DFT results

HfGe₂ (space group P6₂22, #180) was studied in r2SCAN (remark: without LO-TO splitting), where its top zone-centre optical mode equals 221 cm^-1.

Within PET-OMAD-S (machine-learned potential), Zn₄S₃Te (space group P3m1, #156) is found to have a Voigt–Reuss–Hill shear modulus of 29.40 GPa, a VRH-averaged elastic modulus E of 76.88 GPa, a C11 of 107.5 GPa, a C12 of 50.26 GPa, a C13 of 39.34 GPa and a C33 of 126.9 GPa.

Within PBEsol, Al₃PAs₂ (space group Pmm2, #25) is found to have a frequency of the lowest Γ-point optical mode (negative values denote imaginary frequencies) of 68.45 cm^-1.

NbCoGa₂ (space group P4/mmm, #123) was studied in OFR2 (remark: doubtful: it includes the strain energy of another functional's geometry), where its E_form equals -0.28 eV per atom.